Calculated properties

Al(CH$_{3}$)F$_{2}$ on Mo(110)
functional: detailed balance with unit sticking on RPBE//rev-vdW-DF2
remark: the same calculation in rev-vdW-DF2 missed its lab check on binding energies; some starts fell apart, so it may be short-lived
log10 of the rate constant for desorption in s⁻¹ at 200 °C: 6.2
log10 of the rate constant for desorption in s⁻¹ at 300 °C: 8.1
log10 of the rate constant for desorption in s⁻¹ at 400 °C: 9.3

a-HfO$_{2}$ with a surface OH coverage of 6.7 per nm², reaction Hf(NMe2)4 → HfC8H24N4(H)* (in which the surface's O-H bond parts, with what it took from the surface in brackets; Hf(NMe2)4 = tetrakis(dimethylamido)hafnium) at a full inhibitor layer of pyrrole (bound by pyrrole + OH* → C4H4N* + H2O; 3.3 per nm²), 1.19 nm² cell
functional: optB88-vdW//r2SCAN+rVV10
remark: not checked against measurements; from a constrained structure, not a true saddle; one patch of a glass that a learned potential made; the top may be a constrained point on the way into the layer
apparent activation energy relative to the separated reactants: -0.91 eV
transition-state energy difference between the inhibited and uninhibited surfaces (inhibited − uninhibited, each at its best site): 1.37 eV

a-Si$_{3}$N$_{4}$ with 4.3 NH$_{2}$/nm² and 4.3 NH/nm², reaction N-[C4H8O]* + RuCp2 → N-Ru(C5H5)* + [C4H8O]C5H5* (RuCp2 = bis(cyclopentadienyl)ruthenium) at a full inhibitor layer of butanal (bound by butanal → C4H8O*; 0.9 per nm²), 1.16 nm² cell
functional: rev-vdW-DF2//r2SCAN+rVV10
remark: not checked against measurements; its edge-sharing tetrahedra may be unusually reactive; one patch of a glass that a learned potential made; the slab has a lower form
E(adsorbed products) − E(separated reactants): 1.72 eV

SiO2 on the polar faces of 4H-SiC (model 4), C atom (bonded to 1 C at 1.53 Å and 3 Si at 1.92 to 2.03 Å; 0.8 Å from the defect's centre; 1.3 Å into the 4H-SiC from the interface at the Si face (0001) of 4H-SiC) at a regular C-C bond (charge +2; 1.2 Å into the 4H-SiC from the interface at the Si face (0001) of 4H-SiC) in a stack
functional: HSE06 ΔSCF
remark: atoms' shifts narrowly missed their lab check; one small model of the interface; a bond of the stack has broken
C 1s binding energy shift with respect to the same atom without the defect: 1.54 eV

4H-SiC (P63mc), interstitial Mo, net spin 2 μB at charge +2 and 1 μB at charge +1
functional: HSE06
remark: the spin is unsure
(2+/+) double donor level above the valence band: 0.87 eV
(2+/+) double donor level below the conduction band: 2.27 eV

the aqueous oxidation of the In-Sb bond of In(OH)2(H2O)-SbH2 (a cluster model of InSb) by H2O2, 3 further explicit waters, etchant at 1 mol/L, multistep oxidation
functional: ωB97M-V/C-PCM//B3LYP-D4
remark: this method missed its lab check; probably too high, as this functional overestimates saddles with a long O-O bond; includes the metal's uptake of water; the metal may hold too few waters
Gibbs free energy change from the free reactants to the second transition state (Sb–O bond forms as the In–Sb and O–O bonds break and hydrogen is transferred) at 25 °C: 99.4 kJ mol⁻¹

SiGe (F-43m) at a substitutional N doping level of 8.7×10²⁰ cm⁻³ (Si-site dopant fraction x = 3.7%), ordered alloy, periodic array of neutral dopants, at the undoped r2SCAN lattice, no spin-orbit coupling
functional: HSE06 on r2SCAN geometries
remark: not checked against measurements
doping-induced valence band edge shift (aligned at the host cores): -0.050 eV
spectral weight retained by the valence band edge: 94 %
N share of the VB edge: 1.6 %
doping-induced conduction band edge shift (aligned at the host cores): -0.016 eV
unfolded spectral weight of the conduction band minimum: 93 %
N character of the CBM: 2.9 %

oxidation of the Si–H bond in the silicon cluster model SiH(SiH$_{3}$)$_{2}$–H by aqueous H$_{2}$O$_{2}$, 3 further explicit waters, etchant at 1 mol/L, multistep oxidation
functional: r2SCAN-D4/SMD//B3LYP-D4
remark: this method missed its lab check
relative Gibbs energy of the pre-reactive complex (25 °C, separated reactants as zero): 30.2 kJ mol⁻¹
G(adduct intermediate) − G(separated reactants) at 25 °C: 93.9 kJ mol⁻¹
Gibbs free energy of TS2 (H–O bond formation, Si–H and O–O bond cleavage) relative to the separated reactants at 25 °C: 103.1 kJ mol⁻¹
Gibbs energy ΔG of the post-reactive complex relative to the reactants at infinite separation (25 °C): -384.2 kJ mol⁻¹

Au (Fm-3m), jump of one solute Ti atom into a neighboring Au vacancy, 2.92 Å jump with fractional vector 0, 0.5, 0.5
functional: RPBE + a wind-force scattering model
remark: the same calculation in r2SCAN missed its lab check; the functionals differ widely; not relaxed in its magnetic state
K (= Z*$_{w}$·ρ, j ∥ jump direction, negative along the electron flow): -494 μΩ cm

single Ga-for-Mo substitution 2.4 Å under the terminating Si plane of Mo$_{3}$Si(110)
functional: r2SCAN+rVV10 on rescaled rev-vdW-DF2 geometries
remark: the same calculation in rev-vdW-DF2 missed its lab check on pure metals
Ga-on-Mo defect formation energy E$_{f}$ (chemical potentials: gas-phase GaH$_{3}$ − 3/2 H$_{2}$ for Ga, elemental solid for Mo): -0.15 eV
E$_{segr}$ from a like site at 4.1 Å depth to this site (negative if exothermic): -0.12 eV

bare m-ZrO$_{2}$(-111) surface, N atom (bonded to 2 C and Hf) of intact adsorbed HfCp(NMe2)3, coverage 0.75 per nm²
functional: r2SCAN on r2SCAN+rVV10 geometries
ground-state Bader charge of N: -1.24 e
Bader charge of N with the core hole (hole charge included): -1.18 e
Bader electrons gained by the adsorbate upon core-hole creation (overestimates the charge transfer): 0.19

InAs, Mo in an interstitial position (Mo$_{\mathrm{i}}$)
functional: HSE06
shortest Mo–As bond length, q = +3: 2.53 Å
shortest Mo–As bond length, q = +2: 2.59 Å

Ir(211): cyclo[CCCH$_{2}$CH$_{2}$CCCH$_{2}$CH]* → cyclo[CCCH$_{2}$CHCCCHCH$_{2}$]* + H*
functional: r2SCAN+rVV10//rev-vdW-DF2
remark: the same calculation in rev-vdW-DF2 missed its lab check
intrinsic activation energy of the surface step, from the adsorbed reactant: 0.77 eV

H-covered Si(001)-2×1, strained by +3.0% in its plane, reaction Sn (second layer) + Si (top layer) → Sn (top layer) + Si (second layer) (direct exchange between the top two layers; the two bonded atoms swap places directly, with no adatom or vacancy to help), 2.51 nm² cell
functional: r2SCAN+rVV10
remark: not checked against measurements
barrier height: 3.23 eV
activation energy of the reverse reaction: 3.06 eV
energetic span of the reaction path (largest rise from any state to a later one): 3.23 eV

α-Al$_{2}$O$_{3}$ (R-3c), Mo substitutional on Al (MoAl), neutral, 3 unpaired electrons, 1e20 defects/cm³
functional: r2SCAN + T-matrix and Boltzmann transport
remark: this method missed its lab check; leaves out scattering by the defect's spin or reorientation
average rate of phonon scattering by defects at 2 THz: 0.86 ns⁻¹
average rate of phonon scattering by defects at 3 THz: 5.5 ns⁻¹
average rate of phonon scattering by defects at 4 THz: 28 ns⁻¹
average rate of phonon scattering by defects at 6 THz: 220 ns⁻¹
average rate of phonon scattering by defects at 8 THz: 120 ns⁻¹
average rate of phonon scattering by defects at 12 THz: 120 ns⁻¹

H-terminated GaN(0001), reaction H* + H* → H2(g) (recombinative desorption) at two neighbouring top atoms (In-H and Ga-H), H on three top atoms in four, 1.05 nm² cell
functional: r2SCAN+rVV10
ZPE correction to the barrier: -0.02 eV
zero-point energy correction to the reaction energy to the separated products: -0.11 eV

gas-phase reaction Ru(CO)4(SMe2) → Ru(CO)3(SMe2) + CO
functional: a collision-limit estimate on ωB97M(2)//PBE0-D3(BJ)
remark: not checked against measurements
log10 of an upper bound on the high-pressure rate constant in s⁻¹ at 200 °C: 4.5
log10 of an upper bound on the high-pressure rate constant in s⁻¹ at 300 °C: 6.8
log10 of an upper bound on the high-pressure rate constant in s⁻¹ at 400 °C: 8.5

gaseous CHF3, name: trifluoromethane
functional: B2GP-PLYP-D3(BJ)//ωB97X-D3(BJ)
IE_v: 14.74 eV
AIE: 13.53 eV

Si$_{22}$C$_{22}$O$_{33}$H$_{66}$ supercell representing low-k OSG (SiCOH) with one terminal methyl per Si, reaction Si-O + NH3 → Si-NH2 + H-O of one molecule with one Si-O bond, at one 1.63 Å bond picked as typical, with the attacked Si bonded to 3 O and 1 C, and the leaving O to 2 Si at an angle of 148° to the bond
functional: transition-state theory on r2SCAN+rVV10
remark: not checked against measurements; the glass is a bond-switching model; may be several orders of magnitude too high; no tunnelling or back reaction
common logarithm of the rate constant in s⁻¹ at T = 25 °C, given a molecule neighboring the bond: -15.9
lg r at 25 °C (reaction frequency r per bond in s⁻¹, gas uptake equilibrated at 1 bar): -22.6

a-InZnO (In:Zn = 1:1), O atom (bonded to 4 In at 2.11 to 2.18 Å), defect-free, quenched sample 2
functional: r2SCAN with semicore states
remark: such values missed their lab check; a learned potential made the glass; the sign means little, as η is near 1
¹⁷O C_Q: -1.39 MHz

clean W(110), reaction HfCp(NMe2)3 → C11H22HfN3* + H* (by C-H scission; HfCp(NMe2)3 = (cyclopentadienyl)tris(dimethylamido)hafnium) at a full inhibitor layer of 1,2,4-triazole (bound by triazole → C2H3N3*; 2.7 per nm²), 1.48 nm² cell, gas at 10 Pa
functional: transition-state theory on rev-vdW-DF2//r2SCAN+rVV10
remark: not checked against measurements; with estimated vibrations
activation energy for reaction out of the adsorbed state from the Arrhenius equation at 250 °C: 0.68 eV
common logarithm of the forward reaction rate coefficient (per second, from the adsorbed state) at 250 °C: 1.6
log10 of the reactive sticking probability at 250 °C: -8.2

gaseous SiH2FBr, name: bromofluorosilane
functional: CCSD(T)//ωB97X-D3(BJ)
IE_v: 11.29 eV
AIE: 10.88 eV

InGaZnO$_{4}$ in a low-density amorphous state at 5.53 g/cm³, O atom (neighbours Zn at 1.89 Å (which has 4 O), In at 2.18 Å (5 O), In at 2.20 Å (5 O), In at 2.24 Å (6 O); 2.63 Å from the defect) at interstitial H (charge -1; as H on metal; nearest metals In at 1.8 Å, In at 2.3 Å, Ga at 3.2 Å, Zn at 3.5 Å and Ga at 3.5 Å)
functional: LAK ΔSCF on r2SCAN geometries
remark: not checked against measurements; a learned potential made the glass; usually not the lowest form at this charge; without the cell's charged background, about 0.2 eV higher per unit of positive charge
O 1s core-level shift (CLS) from the mean O binding energy in the pristine film: -0.76 eV

In-Ga-Zn oxide (amorphous, 4:1:1 metal atomic ratio), O atom (bonded to 2 In, 1 Ga and 1 Zn; 2.79 Å from the defect) at an O vacancy holding one H (charge -1; as H on metal; the missing O was bonded to 4 In; nearest metals Ga at 1.7 Å, In at 1.7 Å, In at 1.8 Å, In at 3.2 Å and Zn at 3.6 Å)
functional: LAK on r2SCAN geometries
remark: such values missed their lab check; a learned potential made the glass; it may ionize in a larger cell; metals trap two of the electrons, and in HSE06 such forms are almost never as stable as charge +1
¹⁷O C_Q: -1.40 MHz